First-principles data

InGa3Te4I4 (P1) | optPBE-vdW | mixing enthalpy with respect to C2/m InTeI and C2/m GaTeI 3.680 meV atom⁻¹